First-principles data

Within DFT-r2SCAN, Zr3RhNi2 (#123) is found to have a lowest optical phonon at the zone centre (negative if imaginary) of 55.35 cm⁻¹.
Within GAM, Rb4BeAs2 (#166) is found to have a mean electron mass of 0.25 electron masses.
Nb2AlSiGe (#44) was studied in BLYP (remark: doubtful: it relaxed to a cell whose proportions differ from the given one's by over 8%), where its volume equals 17.2 Å³ per atom.
Mg5S4Se (#139) was studied in AM05 (remark: doubtful), where its mean electron mass equals 0.34 electron masses.
Within DFT-HSE06, RbCs2P (#225) is found to have a computed smallest direct gap of 1.704 eV.
Within DFT-PBEsol, Sn4SiGe3 (#156) is found to have a lowest optical phonon at the zone centre (negative if imaginary) of 35.96 cm⁻¹.
Within DFT-r2SCAN, NaRhF6 (R-3) (remark: without LO-TO splitting) is found to have a top optical phonon of 642 cm⁻¹.
Within HSE12, Ru2AlGa (P4/mmm) is found to have an elastic Debye temperature of 498.2 K.
Ca3GaO (#221) (biaxially strained by +1.6% in the (001) plane, cell otherwise fixed) was studied in DFT (LDA) (remark: without LO-TO splitting), where its top optical phonon equals 333 cm⁻¹.
MgCuAl (#74) was studied in optB88-vdW, where its volume equals 15.8 Å³ per atom.
Within DFT-HSE06, MoW3 (#71) is found to have a computed band gap of 0.00 eV.
ScGaCO (#166) was studied in DFT-r2SCAN, where its volume equals 12.0 Å³ per atom.